{"formula": "Th2PAsO", "sg": "No. 10", "xc": "TASK", "remark": "doubtful: the gap is so narrow that the bands may be inverted", "effective mass of electrons [m0]": 0.56}
{"formula": "MnBa2S3", "sg": "No. 62", "case": "neutral H interstitial defect (H_{i}), 48-atom cell, from the pure elements", "xc": "GGA-PBEsol", "remark": "not the ground state", "formation energy [eV]": 1.2}
{"formula": "AuPtCa2", "sg": "No. 38", "xc": "HSE12s", "DOS near E_F (about ±0.2 eV) [states/eV per atom]": 0.293, "average v_F [10⁵ m/s]": 8.208}
{"formula": "Sr3SiCl2", "sg": "Immm", "case": "(100) surface, 12.2 Å film", "xc": "GGA-PBEsol", "remark": "doubtful: the gap is so narrow that the bands may be crossed or inverted", "calculated smallest direct gap [eV]": 0.034}
{"formula": "CaSrSO", "sg": "No. 109", "xc": "HSE06 hybrid DFT", "formation energy from the elements [eV atom⁻¹]": -2.4}
{"formula": "La2GeI2", "sg": "No. 166", "case": "sheet, 1 layer", "xc": "HSE06+D3", "conduction band minimum below the vacuum level [eV]": 4.4}
{"formula": "AlGaAs2", "sg": "No. 156", "case": "Sn incorporated on the Al sublattice (SnAl) (site 3 of 3), 1 in 9", "xc": "GGA-PBEsol", "calculated energy gap between occupied and unoccupied states [eV]": 0.000}
{"formula": "Ru4NbHf5", "sg": "No. 123", "xc": "r2SCAN meta-GGA", "formation energy from the elements [eV atom⁻¹]": -0.7}
{"formula": "AgAuMg2", "sg": "No. 123", "case": "neutral Au vacancy (VAu), 32-atom cell", "xc": "r2SCAN meta-GGA", "DOS near E_F (about ±0.4 eV) [states/eV per atom]": 0.271}
{"formula": "(010)-oriented AlNi2Pt3 surface", "sg": "No. 65", "case": "17.4 Å film", "xc": "HSE06 hybrid DFT", "remark": "doubtful", "work function φ [eV]": 4.7}
{"formula": "In2CS", "sg": "No. 166", "xc": "PET-OMat-S (machine-learned potential)", "volume [A^3/atom]": 17}
{"formula": "lead diselenide (PbSe2)", "sg": "No. 140", "case": "Bi incorporated on the Se sublattice (BiSe), 1 in 16", "xc": "HSE06 hybrid DFT", "remark": "doubtful: it includes the strain energy of another functional's geometry", "energy of substitution [eV]": 1.3}
{"formula": "K2NiF4-type Ca2SiO4", "sg": "I4/mmm", "case": "Ru substituting for Si, 1 in 5", "xc": "HSE06 hybrid DFT", "energy of substitution [eV]": 6.0}
{"formula": "ZrHfCTe", "sg": "No. 186", "case": "neutral Te-on-Hf antisite (TeHf), 32-atom cell", "xc": "r2SCAN meta-GGA", "DOS near E_F (about ±0.4 eV) [states/eV per atom]": 0.269}
{"formula": "InTeS", "sg": "No. 63", "case": "Bi incorporated on the Te sublattice (BiTe), 1 in 12", "xc": "HSE06 hybrid DFT", "DOS near E_F (about ±0.4 eV) [states/eV per atom]": 0.129}
{"formula": "ZnCo2Y", "sg": "No. 160", "xc": "PBEsol+DMFT", "largest persistent d-electron local moment in the paramagnet [Bohr magnetons]": 0.581, "maximum instantaneous local moment of a d shell [Bohr magnetons]": 1.495}